substitutional Zn at the Ga dangling-bond site (three N neighbours) near the interface between Si3N4 and the polar faces of GaN, distance from interface 1 0.6 Å, within GaN, (0001) Ga-face in contact with Si3N4 by r2SCAN meta-GGA (remark: one site in one model; not checked against measurements) -> passivation reaction energy (negative if exothermic) exchanging atoms with hcp Zn and α-Ga (Fermi level at mid-gap of GaN) 0.46 eV